DFT results

Ir(111) + 3.9 F nm⁻² (terrace), etch step *IrF3 + *F → IrF4(g) (the Ir is an adatom, and takes F from the terrace), surface area of 1.02 nm² per cell; r2SCAN+rVV10 (remark: a structure isn't fully relaxed); r(Ir-F) at the TS, bond formed 2.15 Å; lower bound on ν‡, the imaginary frequency at the saddle point 73 cm-1